## GaTiTaO₆ (gallium titanium tantalum oxide) [#102], (110)-oriented surface
band alignment in G0W0 (on r2SCAN's bands) results
G0W0 ionization potential: 8.64 eV
electron affinity χ of the lowest-energy surface from G_0W_0: 4.89 eV

## CsYSe₂ (cesium yttrium selenide) [#166], (101̄4)-oriented surface
r2SCAN+rVV10 results
ionisation energy: 4.53 eV

## CsCu₂Sc₃Te₆ (cesium copper scandium telluride) [#12]
r2SCAN+rVV10 results
volumetric mass density: 5.52 g/cm³
E_coh per atom: 4.19 eV per atom

## ordered Hg₀.₂₅Zn₀.₇₅O(110) surface [#31]
r²SCAN results
surface energy σ: 0.87 J m-2

## Co₆Ge₂Si(010) surface [#38]
r²SCAN results
work function φ: 4.55 eV

## ZnBe4Te5 [I-4]
r2SCAN+rVV10 results
ΔEf: -0.47 eV per atom

## Hg₂GeTe₄(001) surface [#82]
r²SCAN results
remark: may be polar
surface energy σ: 0.43 J m-2

## NaCa₃Al₅SiO₁₃ [#1]
HSE results
calculated E_gap: 5.14 eV

## rutile hafnium(IV) oxide, neutral vacancy on the O sublattice, O-rich regime
r²SCAN results
energy of formation: 7.31 eV

## AgMg₂GaS₄ (silver magnesium gallium sulfide) [#121]
a calculation of effective masses (r2SCAN on HSE06's structure, without spin-orbit coupling) results
energy separation between the highest and second-highest valence bands at the VBM k-point: 0.57 eV

## tantalum(III) nitride (TaN) [#194], (101̄2)-oriented surface
r²SCAN results
work function φ: 3.96 eV
experimental value: TaN (phase not stated): work function = 4.3 eV (film, approximate, gate metal)

## silver(I) tricyanomethanide (AgC₄N₃) [#46], (010)-oriented surface
HSE06, as a correction to r2SCAN+rVV10 results
ionisation energy (IE) of the most stable crystal face calculated with HSE06: 6.73 eV
E_vac − EC (HSE06): 1.90 eV

## C54 TiSi2 [Fddd]
r²SCAN results
net magnetic moment μ: 0.00 μB per atom

## TlCuHfSe₃ (thallium copper hafnium selenide) [#62]
r2SCAN+rVV10 results
volumetric mass density: 7.83 g/cm³
energy relative to competing phases: 9 meV/atom
E_coh per atom: 4.53 eV per atom

## Ag₈Hf₃Sn(PO₄)₈ [#2]
r2SCANh results
volume: 14.0 Å³ per atom

## LaRhPdGe₂ (lanthanum rhodium palladium germanide) [#129], (112)-oriented surface
the study of adsorption in HSE06 (starting from r2SCAN's structures) results
CO adsorption energy (HSE06): -1.627 eV